DFT results

With LAK on r2SCAN geometries, we obtain for an O atom (bonded to 2 In and 2 Zn; 3.65 Å from the defect) at interstitial H (charge +1; as a hydroxyl; nearest metals Ga at 2.5 Å, In at 2.7 Å, Zn at 3.0 Å, In at 3.2 Å and Ga at 3.6 Å) in InGaZnO4 (amorphous, quench rate = 270 K/ps) (remark: such values missed their lab check; a learned potential made the glass; the sign means little, as η is near 1) an electric quadrupole coupling constant C_Q of the O-17 nucleus of 1.70 MHz.